Calculated properties

compound & space group & case & method & remark & result \\
\hline
In-Pb-Bi compound InPbBi & Pnma & - & r2SCAN & - & average volume per atom 30 A^3/atom \\
Ni$_2$SSe$_2$ & R$\bar{3}$m & at p = 3 GPa & HSE06 & - & calculated E$_{gap}$ 0.0 eV \\
barium lanthanum cobalt oxide (Ba$_2$LaCoO$_6$) & Fm$\bar{3}$m & - & PBEsol & - & calculated E$_{gap}$ 0.0 eV \\
niobium vanadium oxide (Nb$_3$VO$_6$) & P6$_3$22 & - & r2SCAN & doubtful: the average over energy may be far from the value at the Fermi level itself, and can even change the other way & N(E) within ~0.4 eV of E$_F$ 0.064 states/eV per atom \\
ordered GaAsSe$_{1.5}$Te$_{1.5}$ & P2/m & uniaxial strain ∥ [010]: -0.5% & HSE06 & - & N(E) within ~0.2 eV of E$_F$ 0.291 states/eV per atom \\
platinum palladium nickel silicide (Pt$_2$PdNiSi$_4$) & Pm & - & PBEsol & - & formation energy -0.7 eV per atom \\
iridium platinum germanide (IrPt$_2$Ge$_4$) & C2/m & - & PBEsol & - & formation energy -0.4 eV per atom \\
Ta-Nb-Ir-Ga compound Ta$_2$NbIr$_3$Ga$_3$ & Ama2 & - & OFR2 & - & N(E) within ~0.4 eV of E$_F$ 0.371 states/eV per atom \\